First-principles data

Formula & Space group & Case & Theory & Remark & Result \\
\hline
WMo$_2$S$_2$Se$_4$ & - & 2D form & LDA & - & electron affinity (EA) 4.21 eV \\
TaNbW$_2$Se$_3$S$_5$ & Pm & - & PBE+D3(BJ) & - & ΔH$_f$ -0.92 eV per atom \\
Hf2NbN3 & Immm & (001) surface, 9.5 Å film & PBEsol & - & mean NN distance 2.168 Å; geometric slab thickness excluding atomic radii 7.811 Å; shortest interatomic distance 2.126 Å \\
Pt$_3$SSe$_3$Te$_2$ & P3m1 & antimony substitutional on selenium (Sb$_\text{Se}$) (site 3 of 3), 1 in 12 & PET-OMAD-S (machine-learned potential) & doubtful: it includes the strain energy of another functional's geometry & substitution energy E$_{sub}$ 0.15 eV \\